Task: estimate the r²SCAN result for a neutral Ga vacancy defect in AgGaAl<sub>5</sub> (space group P4/mmm) (28-atom supercell).
Answer: mean density of states in a window of roughly ±0.4 eV centred on E<sub>F</sub> 0.406 states/eV per atom

Task: estimate the r²SCAN result for a (110)-oriented surface of V<sub>3</sub>Al (space group P4/mmm) (t<sub>film</sub> = 6.5 Å).
Answer: surface energy σ 2.5 J/m^2

Task: estimate the WC result for B<sub>4</sub>AsP<sub>3</sub> (space group P-43m).
Answer: electron effective mass 0.38 m0

Q: What does HSE give for a (110)-oriented surface of Au<sub>5</sub>Ag<sub>4</sub>Zn<sub>4</sub> (space group I4/m) (t<sub>film</sub> = 7.1 Å)?
A: The E<sub>vac</sub> − E<sub>F</sub> is 3.9 eV.

Q: What does HSE give for a neutral Ge vacancy defect (4-fold site) in Ca<sub>2</sub>CuZn<sub>4</sub>Ge<sub>3</sub> (space group P-4m2) (30-atom supercell)?
A: The mean density of states in a window of roughly ±0.4 eV centred on E<sub>F</sub> is 0.276 states/eV per atom.

Task: estimate the r2SCAN+rVV10 result for CoNbGe<sub>2</sub> (space group P4/nmm).
Answer: average volume per atom 15 Å^3/atom

Q: What does HISS give for the (110) surface of Ag9Cu (space group P4/m) (18.0 Å film)?
A: The theoretical band gap is 0.0 eV.

Task: estimate the HSE result for neutral antisite Nb on the Rh sublattice in Nb<sub>2</sub>RhAl<sub>3</sub> (space group P6<sub>3</sub>/mmc) (36-atom supercell, elemental reference states) (remark: doubtful: it includes the strain energy of another functional's geometry).
Answer: E<sub>f</sub> 2.9 eV

Q: What does r2SCAN+SOC give for the (100) surface of Hf2WSi2 (space group P4/mbm) (9.9 Å film) (remark: doubtful: it includes the strain energy of another functional's geometry)?
A: The surface energy σ is 2.8 J/m^2.

Q: What does HSE give for substitutional Si on the In site in In<sub>2</sub>Ga<sub>2</sub>P<sub>3</sub>As (space group Amm2) (1 of 8 replaced) (remark: doubtful: it includes the strain energy of another functional's geometry)?
A: The energy of substitution is 1.4 eV.

Q: What does PET-MAD-S 1.6+D3(BJ) (machine-learned potential) give for a (110)-oriented surface of Fr<sub>5</sub>Br<sub>2</sub>I<sub>3</sub> (space group C2/m) (t<sub>film</sub> = 15.2 Å)?
A: The surface energy σ is 0.2 J/m^2.

Task: estimate the GGA-PBEsol result for neutral antisite W on the Ti sublattice (site 1 of 2) in Ti<sub>2</sub>TaW<sub>2</sub>N<sub>5</sub> (space group P3m1) (40-atom supercell, elemental reference states).
Answer: E<sub>f</sub> 2.0 eV

Task: estimate the HSEsol result for a freestanding sheet of Nb<sub>2</sub>Mo<sub>3</sub>Se<sub>10</sub> (space group Cm) (1L).
Answer: theoretical smallest direct gap 0.534 eV

Q: What does GGA-PBEsol give for a (10-10)-oriented surface of Zr<sub>3</sub>Pt<sub>2</sub>PdZn<sub>3</sub> (space group P-62m) (t<sub>film</sub> = 18.6 Å)?
A: The mean density of states in a window of roughly ±0.2 eV centred on E<sub>F</sub> is 0.662 states/eV per atom.

Task: estimate the HSE result for a (110)-oriented surface of ScV<sub>4</sub>Ru<sub>5</sub> (space group P4/mmm) (t<sub>film</sub> = 8.5 Å).
Answer: E<sub>vac</sub> − E<sub>F</sub> 4.6 eV

Q: What does HSE give for a (100)-oriented surface of LuAgTe<sub>2</sub> (space group P-42<sub>1</sub>m) (t<sub>film</sub> = 10.3 Å)?
A: The theoretical smallest direct gap is 1.404 eV.

Task: estimate the GGA-PBEsol result for AlGa<sub>4</sub>N<sub>3</sub>As<sub>2</sub> (space group P1).
Answer: electron effective mass 0.09 m0

Q: What does DFT-LDA give for substitutional Mn on the Co site (site 1 of 2) in MgCo (space group Fd-3m) (1 of 12 replaced) (remark: doubtful)?
A: The total magnetic moment per cell is 1.564 μB.

Q: What does vdW-DF-C09 give for half-Heusler HfPtPb (space group F-43m)?
A: The theoretical smallest direct gap is 0.963 eV.

Task: estimate the r2SCAN+D3(BJ) result for an isolated sheet of tungsten vanadium sulfide WVS4 (space group Cm) (1 layer).
Answer: mean density of states in a window of roughly ±0.2 eV centred on E<sub>F</sub> 0.439 states/eV per atom

Q: What does GGA-PBEsol give for substitutional Al on the Zn site (12-fold site) in Hf<sub>3</sub>Zn<sub>3</sub>N (space group Fd-3m) (1 of 12 replaced)?
A: The energy of substitution is -0.3 eV.

Task: estimate the GGA-PBEsol result for a (101)-oriented surface of Ti<sub>4</sub>IrCo (space group P4/mmm) (t<sub>film</sub> = 11.5 Å) (remark: doubtful: the cell isn't fully relaxed).
Answer: E<sub>vac</sub> − E<sub>F</sub> 3.3 eV

Task: estimate the r²SCAN result for W<sub>4</sub>Co<sub>8</sub>NiPt<sub>3</sub> (space group I4/mmm).
Answer: mean density of states in a window of roughly ±0.4 eV centred on E<sub>F</sub> 0.952 states/eV per atom and enthalpy of mixing ΔH<sub>mix</sub> from the P4/mmm end members WCo<sub>2</sub>Pt and WCo<sub>2</sub>Ni 3.108 meV/atom

Q: What does r²SCAN give for the (001) surface of Ti3Zn2O (space group P4132) (5.1 Å film)?
A: The E<sub>vac</sub> − E<sub>F</sub> is 3.7 eV.

Task: estimate the r²SCAN result for Ta substituting for Sr in SrGeO3 (space group Pm-3m) (1 in 8).
Answer: relative change in volume per atom 11.34 %

Q: What does DFT-LDA give for ScAl<sub>2</sub>N<sub>3</sub> (space group Cm) (remark: doubtful: it includes the strain energy of another functional's geometry)?
A: The formation energy is -1.8 eV/atom.

Task: estimate the M06-2X result for a neutral Te vacancy defect (site 4 of 4) in Cd<sub>4</sub>ZnSeTe<sub>4</sub> (space group Cm) (30-atom supercell).
Answer: theoretical max. energy gap near E<sub>F</sub> 3.699 eV and theoretical ε(lowest unoccupied) − ε(highest occupied) 3.699 eV

Q: What does HSE give for a (11-20)-oriented surface of LiTbSe<sub>2</sub> (space group R-3m) (t<sub>film</sub> = 4.0 Å)?
A: The ionization potential is 6.0 eV.

Task: estimate the GGA-PBEsol result for a (110) film of Pd5Sn (about 9 Å thick ({111} on the underlying cubic axes), with Cu for the outermost Pd).
Answer: theoretical band gap 0.0 eV

Q: What does r2SCAN+D3(BJ) give for a freestanding sheet of TaSn<sub>2</sub>S<sub>2</sub>Se<sub>4</sub> (space group C2/m) (2-layer stack)?
A: The mean density of states in a window of roughly ±0.2 eV centred on E<sub>F</sub> is 0.175 states/eV per atom.

Q: What does DFT-LDA give for Fe2Co (space group I4/mmm)?
A: The mean density of states in a window of roughly ±0.4 eV centred on E<sub>F</sub> is 0.849 states/eV per atom, the spin polarization around the Fermi energy is -42.90 % and the maximum atom-resolved spin moment is 2.521 μB.

Q: What does HSE give for a neutral Ga interstitial in Ga5P4Sb (space group Cm) (30-atom cell)?
A: The theoretical max. energy gap near E<sub>F</sub> is 1.353 eV and the theoretical ε(lowest unoccupied) − ε(highest occupied) is 0.000 eV.